DFT (LDA) run on eclipsed parallel GaSe bilayer (AbbA AbbA stacking), compressive normal stress of 1 GPa across the layers, letters run bottom to top, capital letters denote anions (remark: not checked against measurements) finished: E − E(AbbA BccB), or H − H(AbbA BccB) = 110.15 meV per unit cell, vertical distance between the nearest atomic planes of adjacent layers = 3.620 Å